Calculations on the reaction NCHO* → NCO* + H* on Cu(111) with harmonic transition-state theory on rev-vdW-DF2 (remark: this method missed its lab check on barriers) yield a log10 of the forward rate constant in s⁻¹ (200 °C) of 4.6, a log10 of the forward rate constant in s⁻¹ (300 °C) of 6.2, a log10 of the forward rate constant in s⁻¹ (400 °C) of 7.4 and a log10 of the backward rate constant in s⁻¹ (300 °C, per site at unit coverages) of 0.5.
Calculations on the second transition state in the aqueous cleavage of the Si-O bond of Si(OSiH3)F2-OSiH3 (a cluster model of SiO2) by H2SO4 (3 further explicit waters, etchant at 1 mol/L, its parts already together, associative path; at this point: H transfer) with ωB97M-V/SMD//B3LYP-D4 yield a Si-O Wiberg bond order (bond to the leaving group) of 0.49, an intrinsic atomic orbital charge on the central Si of 1.97 e and an intrinsic atomic orbital charge on the leaving O of -0.91 e.
With LAK on r²SCAN geometries, we obtain for a Zn atom (bonded to 4 O; 2.36 Å from the defect) at interstitial H (charge -1; as a hydroxyl; nearest metals Zn at 2.4 Å, Zn at 2.4 Å, In at 2.6 Å, In at 2.7 Å and In at 2.9 Å) in amorphous In-Ga-Zn oxide (In:Ga:Zn = 3:1:2) (remark: such values missed their lab check; a learned potential made the glass; the structure isn't a minimum in HSE06; it may ionize in a larger cell; metals trap two of the electrons, and in HSE06 such forms are almost never as stable as charge +1; includes a lasting rearrangement of the glass) a quadrupole coupling C_Q of ⁶⁷Zn of -16.0 MHz.
With DD-PBE0 on HSE06 geometries, we obtain for vanadium (V, which isn't a vacancy) on Si's site in diamond cubic Si (Fd-3m) (charge 0, spin 1/2, about D2d symmetry, nucleus: V with 4 Si at 2.45 to 2.46 Å, part of the defect and with the most spin) (remark: the ground state is unsure; sensitive to the k-mesh) a net spin on the atom (in its Voronoi cell) of 1.296 electrons.
Calculations on substitutional B on the Ga sublattice at an anti-phase boundary on (110) in cubic gallium(III) phosphide (F$\bar{4}$3m, No. 216) (after lateral translation from the ideal structure, q = 0, ΔE = E(defect at fault) − E(defect in bulk)) with PBEsol on rescaled r²SCAN geometries (VASP) (remark: not checked against measurements; the reference site may not be converged) yield a site energy (0.9 Å from the fault's middle, beside 3 P and 1 Ga) of -0.131 eV and a site energy (2.9 Å from the fault's middle, beside 4 P) of 0.166 eV.
With HISS, we obtain for a vacancy–Al defect pair ($\mathrm{Va_{O}}$–$\mathrm{Al_{Ga}}$) in monoclinic indium gallium zinc oxide (P2/m, No. 10) (cation-ordered model, O sublattice site surrounded by 2 Ga + 2 Zn at 1.99 Å on average, spin moment 1 μB at charge +1 and 0 μB at charge 0, higher-energy local minimum at charge +1) (remark: one charge is never the lowest (negative U); the pair isn't bound at some charges) a mass-weighted displacement ΔQ between the charge states (+1/0) of 5.05 amu^½ Å and a largest displacement of an atom between the charge states (+1/0) of 0.31 Å.
Calculations on a single iridium adatom on one pseudomorphic layer of Ir on Rh(111) with RPBE (remark: not checked against measurements; the added element's arrangement is assumed) yield a hopping diffusion barrier in the easiest direction of 0.365 eV.
With r²SCAN+rVV10//rev-vdW-DF2, we obtain for the reaction (Cp)* → cyclo[CCHCHCHCH]* + H* on Si-terminated ZrSi2(021) (axes c < a < b) (remark: the same calculation in rev-vdW-DF2 missed its lab check) an activation barrier from the adsorbed reactant of 1.17 eV.